First-principles data

[r2SCAN+rVV10] RaS3Zr (Pm-3m, #221): volume = 26 Å³ per atom
[r2SCAN+U] LuMoI2Cl4 (Pmma): largest atomic moment = 2.18 μB, magnetisation = 0.00 T, lead of parallel spins over the best other order = -88 meV per magnetic atom
[r2SCAN] CuS2Ta (P63/mmc, #194): energy of formation = -0.8 eV per atom
[r2SCAN] CeFeGe3 (I4mm, #107): volume = 19 Å³ per atom
[r2SCAN] CoMnO6Pt2 (Cmmm, #65): volume = 11 Å³ per atom
[r2SCAN+D4] NiAs-type zirconium monotelluride (P63/mmc, #194): density = 7.60 g/cm³, energy above competing phases = 82 meV/atom, states at Fermi level = 0.37 per eV per atom
[r2SCAN] MgNi4P2Zn (Pm, #6): volume = 13 Å³ per atom
[HSE06] KScSe2 (R-3m): calculated least direct gap = 3.11 eV
[r2SCAN+rVV10] F4O2Ra3 (C2/m, #12): density = 7.24 g/cm³, energy above competing phases = 16 meV/atom, cohesive energy = 4.99 eV/atom
[r2SCAN] CHg4Sc3 (R-3, #148): calculated band gap = 0.0 eV
[r2SCAN] Co5Zn (P-3m1, #164): largest atomic moment = 2.14 μB, magnetisation = 1.59 T, size of the spin polarisation at Fermi level = 73 %, lead of parallel spins over the best other order = 81 meV per magnetic atom
[r2SCAN+rVV10] ClGdH2O2 (P4mm, #99): net moment = 0.0 μB per atom
[r2SCAN] Ba3NbVO8 (R3m): density = 5.23 g/cm³, energy above competing phases = 22 meV/atom, cohesive energy = 6.20 eV/atom
[r2SCAN] AlHo2Ni2 (Immm, #71): density = 8.66 g/cm³, energy above competing phases = -10 meV/atom, states at Fermi level = 0.55 per eV per atom
[r2SCAN+rVV10] BaSr2Te4 (Immm, #71): energy of formation = -1.7 eV per atom
[HSE06] KRe2N5 (R-3m): calculated least direct gap = 0.28 eV